Calculations on LiAlSiS4 (I-4) (pair: Al Si) with PET-MAD, in a cluster expansion on structures that the potential relaxed and DFT didn't yield a disordering temperature by a learned potential's cluster expansion of 1449 K, a temperature of full disorder by a learned potential's cluster expansion of 3793 K, a share of antisites at 1000 K by a learned potential's cluster expansion of 2.9 % and an ordering energy by a learned potential's cluster expansion of 32 meV per atom.

With PET-OMATPES, in a cluster expansion on structures that the potential relaxed and DFT didn't, we obtain for rhombohedral FeCrO3 (R-3, No. 148) (pair: Cr Fe) a disordering temperature by a learned potential's cluster expansion of 438 K, a temperature of full disorder by a learned potential's cluster expansion of 456 K, a share of antisites at 1000 K by a learned potential's cluster expansion of 50 % and an ordering energy by a learned potential's cluster expansion of 10 meV per atom.